DFT results

DFT-PBEsol predicts that MgCd3Zn2Te6 [P3m1] (-2% equibiaxial strain in (0001)) has a total energy per atom referenced to zero strain of 6.461 meV per atom and an avg. in-plane stress (+ = tension) of -1.579 GPa.
PET-OMat-S (machine-learned potential) predicts that Mn2SiTeO7 [Cm] (-1.6% equibiaxial strain in (001)) has a total energy per atom referenced to zero strain of 3.482 meV per atom and an avg. in-plane stress (+ = tension) of -2.919 GPa.
rigid-ion Morse (force field) predicts that BaSnGe3O9 [P-6c2] (+2.4% biaxial strain in the (10-10) plane) has a total energy per atom referenced to zero strain of 10.34 meV per atom and an avg. in-plane stress (+ = tension) of 4.238 GPa.
DFT-PBEsol predicts that TiVGe4 [F222] (-0.8% equibiaxial strain in (001)) (remark: doubtful) has a total energy per atom referenced to zero strain of 1.502 meV per atom.
DFT-PBEsol gives Fe2AlO4 spinel [Fd-3m] (+1.5% equibiaxial strain in (111)) (remark: doubtful) a total energy per atom referenced to zero strain of 3.930 meV per atom.
PBE+D3(BJ) gives K2BiSbF12 [Cmmm] (-1.5% axial strain in the [100] direction) a total energy per atom referenced to zero strain of 0.322 meV per atom and a uniaxial stress (+ tensile, − compressive) of -0.411 GPa.
BKS (force field) predicts that rutile-type silicon(IV) oxide (+0.75% [110]/[001] shear strain) has a total energy per atom referenced to zero strain of 0.368 meV per atom and a τ_shear of 2.062 GPa.
DFT-PBEsol predicts that willemite-II trisilicon tetranitride ((001) biaxial strain, ε∥ = +3%, ε⊥ = 0) has a total energy per atom referenced to zero strain of 29.81 meV per atom and an avg. in-plane stress (+ = tension) of 15.72 GPa.
PET-MAD-S 1.6 (machine-learned potential) gives Co2SbAsS2 [P2_1] ((001) biaxial strain, ε∥ = +1.6%, ε⊥ = 0) a total energy per atom referenced to zero strain of 7.802 meV per atom and an avg. in-plane stress (+ = tension) of 4.848 GPa.
PET-OMat-S (machine-learned potential) gives TiV2NbO8 [Pm] (+6.75% [010]/[100] shear strain) (remark: doubtful) a total energy per atom referenced to zero strain of 5.475 meV per atom and a τ_shear of 1.465 GPa.
PET-OMat-S (machine-learned potential) predicts that CoNiSi4 [C2/m] (-2.4% axial strain in the [100] direction) has a total energy per atom referenced to zero strain of 3.892 meV per atom and a uniaxial stress (+ tensile, − compressive) of -4.115 GPa.
DFT (LDA) predicts that ordered ZnS0.6Se0.4 [R3m] ((10-10) biaxial strain, ε∥ = +3%, ε⊥ = 0) has a total energy per atom referenced to zero strain of 18.47 meV per atom and an avg. in-plane stress (+ = tension) of 4.876 GPa.
SevenNet-0 (machine-learned potential) gives YBCO (YBa2Cu3O7) (-1.5% biaxial strain in the (010) plane) a total energy per atom referenced to zero strain of 3.161 meV per atom and an avg. in-plane stress (+ = tension) of -2.513 GPa.
rev-vdW-DF2 gives Ga4TeSe3 [P-3m1] (+6.75% shear strain between [11-20] and [0001]) a total energy per atom referenced to zero strain of 2.536 meV per atom and a τ_shear of 0.384 GPa.
DFT-PBEsol predicts that MgInAlO4 [R3m] (+1.5% uniaxial strain along [0001], other dimensions held) has a total energy per atom referenced to zero strain of 1.851 meV per atom and a uniaxial stress (+ tensile, − compressive) of 3.877 GPa.
PET-OMat-S+D3(BJ) (machine-learned potential) gives Li2AsPS6 [Cm] ((100) biaxial strain, ε∥ = +3%, ε⊥ = 0) a total energy per atom referenced to zero strain of 5.604 meV per atom and an avg. in-plane stress (+ = tension) of 1.394 GPa.